- Cu2HgSnTe4 (I-42m), Sc substituting for Sn, 1 in 4: HSE06 calculated maximum bandgap in the neighbourhood of the Fermi energy 0.436 eV, calculated occupied-unoccupied gap 0.000 eV
- Zr8Ga3Co (P422): r²SCAN ρ 6.950 g cm⁻³, average distance from each atom to its closest neighbor 2.764 Å, a 6.664 Å, cell parameter along the c axis 5.369 Å, average nearest-neighbor distance around Co (CN = 10) 2.780 Å, average nearest-neighbor distance around Ga (CN = 10) 2.827 Å
- KRb2TiCl6 (R-3, rhombohedral): HSE06 ρ 2.514 g cm⁻³, average distance from each atom to its closest neighbor 2.682 Å, a 7.769 Å, cell parameter along the c axis 17.84 Å, average nearest-neighbor distance around K (CN = 6) 3.068 Å, average nearest-neighbor distance around Rb (CN = 6) 3.425 Å
- Mg3Ir2RhSn3 (P-62m, hexagonal): optB88-vdW near-Fermi-level density of states (DOS, window half-width ≈ 0.4 eV) 0.436 states/eV per atom
- InAlBP3 (Pmn21, orthorhombic): LDA reciprocal of the direction-averaged inverse hole effective mass 0.284 m_0
- TiAl3 (I4/mmm, tetragonal), substitutional hafnium impurity at the titanium site (site 1 of 2), 25% Hf-doped: vdW-DF2 near-Fermi-level density of states (DOS, window half-width ≈ 0.4 eV) 0.392 states/eV per atom
- ScPbIO6(11-20) slab (P312, trigonal), 10.7 Å thick film: PBEsol E_vac − E_VBM 7.1 eV
- Au6Cu5 (Immm, orthorhombic): MACE-MPA-0 (machine-learned potential) volume per atom 16 Å3/atom
- CoCu3In6(11-20) slab (P3m1, trigonal), 4.5 Å thick film: PBEsol (remark: doubtful) near-Fermi-level density of states (DOS, window half-width ≈ 0.2 eV) 0.573 states/eV per atom
- Sb6S4Te5 (Cm, monoclinic), 2D sheet, 2 monolayers: r2SCAN+D3(BJ) average electron effective mass 0.19 m_0
- barite-type TlO4Cl(001) slab, 3.7 Å thick film: HSEsol+SOC (remark: doubtful: it includes the strain energy of another functional's geometry) surface energy γ 0.1 J/m^2
- MnPbTeO6 (P312), (11-20) surface, 7.7 Å film: PBEsol (remark: not the ground state) electron affinity χ 5.6 eV